DFT results

SiC (space group P6₃mc), interstitial lithium at a (0001) triple Shockley-type stacking fault, (5,3) in Zhdanov notation,, polytype 4H, Zhdanov numbers along the outward normal of the Si face, net charge +1
functional: PBEsol on rescaled r²SCAN geometries (VASP)
remark: not checked against measurements; uncertain by about 0.01 eV from the potential step across the fault
fault segregation energy, minimum-energy site near the middle of the polar fault, negative for attraction, relative to the guest's lower-energy side: 0.064 eV

ZnO (space group P6₃mc), Mn_Zn at the (101̄0) IDB* inversion domain boundary, in the q = 0 charge state
functional: HSE06 on r²SCAN geometries
remark: not checked against measurements
E_seg at the site nearest the fault plane, negative for binding: -0.009 eV